Computed values

Calculations on Ge$_{3}$TiO$_{8}$ (space group P2/m) with PBEsol yield a volume per atom of 9.7 Å^3/atom.